{"formula": "titanium disilicide (TiSi₂)", "sg": "Fddd", "case": "V_Ti–V_Si complex, a shortest, b intermediate, c longest", "xc": "r²SCAN", "remark": "this method missed its lab check on diffusion in compounds; a lower path may exist", "energy barrier for migration in the a direction, Em [eV]": 1.59, "total activation enthalpy of diffusion along [100], ΔHf + ΔHm, at stoichiometry and 300 °C [eV]": 6.12, "b-axis migration barrier [eV]": 1.59, "activation energy for diffusion along b (formation + migration), stoichiometric crystal at 300 °C [eV]": 6.12, "migration barrier along c [eV]": 1.59, "Ea of diffusion along [001], formation energy included, stoichiometric material at 300 °C [eV]": 6.12}
{"formula": "NiSi2", "sg": "Fm-3m", "case": "B migration by the vacancy mechanism, path: the lowest for long-range travel, on Si's site, paired with a vacancy of Si", "xc": "GGA-PBEsol", "remark": "not checked against measurements", "E_mig [eV]": 1.33, "ΔVm (> 0 if the migration barrier rises under compression) [Å3]": -0.8, "strain derivative of the migration barrier for biaxial strain in the (001) plane (tensile positive), minimum over orientations [meV/%]": 3, "biaxial strain sensitivity of the activation energy for migration, (001) plane, tension positive, signed maximum over orientations [meV/%]": 7, "lower limit over orientations of the slope of hopping barrier versus tensile strain, uniaxial loading along [100] [meV/%]": 0, "highest change in migration barrier per unit tensile strain over all orientations, uniaxial stress along [100] [meV/%]": 2}
{"formula": "diffusion of the N vacancy along the (11-21) twin boundary in WC-type TaN", "xc": "RPBE", "remark": "not checked against measurements", "migration energy barrier in the [1-100] direction [eV]": 2.91, "migration energy barrier in the [11-2-6] direction [eV]": 3.16, "lowest-direction migration energy relative to bulk [eV]": -0.86, "migration barrier in the easiest direction minus the bulk's, plus the segregation energy [eV]": -2.24}
{"formula": "diffusion of the O vacancy along the (01-12) twin boundary in corundum Al2O3", "case": "charge 0", "xc": "DD-PBE0", "remark": "not checked against measurements; not relaxed in its magnetic state; a lower path may exist", "migration energy barrier in the [2-1-10] direction [eV]": 3.99, "lowest-direction migration energy relative to bulk [eV]": -0.93, "migration barrier in the easiest direction minus the bulk's, plus the segregation energy [eV]": -1.06}